DFT results

| Compound | Space group | Case | Theory | Remark | Result |
|---|---|---|---|---|---|
| ScInGa2O6 | P3m1 | at 6 GPa | HSEsol | - | theoretical direct gap E_g,dir 3.806 eV |
| Ge3C | R3m, No. 160 | - | rev-vdW-DF2 | - | density of states N(E) averaged over approximately E_F ± 0.2 eV 0.143 states/eV per atom; G_H 50.09 GPa; Young's modulus E in the Hill approximation 124.3 GPa; elastic constant C11 138.6 GPa; elastic constant C12 54.52 GPa; elastic constant C13 35.89 GPa |
| WMo3S3Se5 | P3m1, No. 156 | ε_biax = -1.2% in the (0001) plane | PBE+D3(BJ) | doubtful: the gap is so narrow that the bands may be inverted | average electron effective mass 0.63 m_0 |
| rorisite (CaFCl) | P4/nmm, No. 129 | +3.6% equibiaxial strain in (100), other strain components zero | DFT-r2SCAN | - | theoretical energy gap 6.30 eV |
| diamond-cubic Ge | - | - | LAK | - | theoretical energy gap 0.30 eV |
| tantalum nitride (TaN) | P63/mmc, No. 194 | - | DFT (LDA) | - | density of states N(E) averaged over approximately E_F ± 0.2 eV 0.167 states/eV per atom |
| CdGeSb2Se5 | P3m1, No. 156 | ε_biax = -1% in the (0001) plane | DFT (LDA) | - | theoretical energy gap 0.20 eV |
| hafnium zirconium sulfide (Hf3ZrS8) | C2/m, No. 12 | ε_biax = -1.5% in the (100) plane | PBE+D3(BJ) | - | directionally averaged hole effective mass (harmonic mean) 0.615 m_0; energy difference ΔE with respect to the unstrained lattice 5.488 meV atom⁻¹; ⟨σ_∥⟩ (tension positive) -2.678 GPa |